First-principles data

L10 PtCo, Ir substituting for Pt, 12.5% Ir substitution by PBEsol+DMFT -> max. long-lived d moment (PM state) 1.061 μ_B, highest instantaneous on-site magnetic moment of the d electrons 1.735 μ_B
Cu$_2$Co$_3$ in No. 166, (10$\bar{1}$1) slab, 4.3 Å slab by PBEsol+DMFT -> max. long-lived d moment (PM state) 1.557 μ_B, highest instantaneous on-site magnetic moment of the d electrons 1.847 μ_B, mass enhancement m*/m 4.472
CoAgAl2 in Fm-3m, (110) surface, 4.2 Å film by PBEsol+DMFT -> max. long-lived d moment (PM state) 0.381 μ_B, highest instantaneous on-site magnetic moment of the d electrons 1.362 μ_B, mass enhancement m*/m 1.432
Co$_7$Rh$_6$Ir in No. 156 by PBEsol+DMFT -> max. long-lived d moment (PM state) 1.096 μ_B, highest instantaneous on-site magnetic moment of the d electrons 1.772 μ_B
TaNb3W4 in I4mm by PBEsol+DMFT -> max. long-lived d moment (PM state) 0.073 μ_B, highest instantaneous on-site magnetic moment of the d electrons 1.718 μ_B, mass enhancement m*/m 1.037
Ni$_2$PtCo$_4$ in No. 8 by PBEsol+DMFT -> max. long-lived d moment (PM state) 1.304 μ_B, highest instantaneous on-site magnetic moment of the d electrons 1.789 μ_B, mass enhancement m*/m 2.876
Sn$_4$MnTe$_5$ in No. 79 by PBEsol+DMFT (remark: not the ground state) -> max. long-lived d moment (PM state) 4.820 μ_B, highest instantaneous on-site magnetic moment of the d electrons 4.840 μ_B
CrCsSe$_2$ in No. 166, (11$\bar{2}$0) slab, 5.8 Å slab by PBEsol+DMFT -> max. long-lived d moment (PM state) 3.376 μ_B, highest instantaneous on-site magnetic moment of the d electrons 3.598 μ_B
Ni3Ag5 in Cmmm by PBEsol+DMFT -> max. long-lived d moment (PM state) 0.527 μ_B, highest instantaneous on-site magnetic moment of the d electrons 1.006 μ_B, mass enhancement m*/m 2.818
NaBaNb2O6 in P4/mmm by PBEsol+DMFT -> max. long-lived d moment (PM state) 0.118 μ_B, highest instantaneous on-site magnetic moment of the d electrons 1.423 μ_B
AgCu$_3$O$_4$ in No. 47 by PBEsol+DMFT -> max. long-lived d moment (PM state) 0.880 μ_B, highest instantaneous on-site magnetic moment of the d electrons 0.964 μ_B
Ni$_{12}$TiSb$_3$ in No. 123, Au substituting for Ni (site 2 of 5), 8.33% Au substitution by PBEsol+DMFT -> max. long-lived d moment (PM state) 0.116 μ_B, highest instantaneous on-site magnetic moment of the d electrons 1.598 μ_B